{"compound": "CaZn₂N₂", "space_group": "#194", "method": "DD-RSH-CAM with spin-orbit coupling", "theoretical DD-RSH-CAM E_g(min. direct) − E_g(fundamental) [eV]": 0.00}
{"compound": "Sr3In2P4", "space_group": "Pnnm", "method": "DD-RSH-CAM with spin-orbit coupling", "theoretical DD-RSH-CAM E_g(min. direct) − E_g(fundamental) [eV]": 0.00}
{"compound": "RbCdAs", "space_group": "#194", "method": "DD-RSH-CAM with spin-orbit coupling", "theoretical DD-RSH-CAM E_g(min. direct) − E_g(fundamental) [eV]": 0.00}
{"compound": "AsSeI", "space_group": "#156", "method": "DD-RSH-CAM with spin-orbit coupling", "theoretical DD-RSH-CAM E_g(min. direct) − E_g(fundamental) [eV]": 0.14}
{"compound": "Tl2SeCl4", "space_group": "P4/mmm", "method": "DD-RSH-CAM with spin-orbit coupling", "theoretical DD-RSH-CAM E_g(min. direct) − E_g(fundamental) [eV]": 0.09}
{"compound": "Na2Mg(CO3)2", "space_group": "R-3", "method": "DD-RSH-CAM", "theoretical DD-RSH-CAM E_g(min. direct) − E_g(fundamental) [eV]": 0.10}
{"compound": "SrZn2P2", "space_group": "P-3m1", "method": "DD-RSH-CAM with spin-orbit coupling", "theoretical DD-RSH-CAM E_g(min. direct) − E_g(fundamental) [eV]": 0.48}
{"compound": "ZnInGaS4", "space_group": "R3m", "method": "DD-RSH-CAM with spin-orbit coupling", "theoretical DD-RSH-CAM E_g(min. direct) − E_g(fundamental) [eV]": 0.00}